First-principles data

With r2SCAN+rVV10, we obtain for an unsupported (011) nanosheet comprising 7 cationic layers of antipolar Pbca-Hf₀.₅Zr₀.₅O₂ (hkl relative to a 10.0 Å × 5.2 Å × 5.1 Å cell, alternating Hf and Zr cation planes, unpassivated) (remark: this method missed its lab check) a relaxation of the metal-layer spacing d_1,2 compared with the bulk crystal (first layer on the side with the higher vacuum energy level) of -10.6 %, a relaxation of the metal-layer spacing d_2,3 compared with the bulk crystal (first layer on the side with the higher vacuum energy level) of 3.3 %, a relaxation of the metal-layer spacing d_3,4 compared with the bulk crystal (first layer on the side with the higher vacuum energy level) of 0.2 %, a relaxation of the metal-layer spacing d_4,5 compared with the bulk crystal (first layer on the side with the higher vacuum energy level) of -0.2 %, a relaxation of the metal-layer spacing d_5,6 compared with the bulk crystal (first layer on the side with the higher vacuum energy level) of 2.9 % and a relaxation of the metal-layer spacing d_6,7 compared with the bulk crystal (first layer on the side with the higher vacuum energy level) of -10.1 %. Calculations on a free-standing (100)-oriented film of polar orthorhombic HfO₂ (Pmn21, 8 cation layers thick) (indices based on a 3.4 × 5.1 × 3.8 Å unit cell, bare surfaces) with r2SCAN+rVV10 (remark: this method missed its lab check) yield a cation interlayer relaxation Δd_1,2 vs. bulk (counted from the surface inward, top and bottom averaged) of -21.4 %, a cation interlayer relaxation Δd_2,3 vs. bulk (counted from the surface inward, top and bottom averaged) of 13.8 %, a cation interlayer relaxation Δd_3,4 vs. bulk (counted from the surface inward, top and bottom averaged) of -8.0 % and a cation interlayer relaxation Δd_4,5 vs. bulk (counted from the surface inward, top and bottom averaged) of 6.6 %.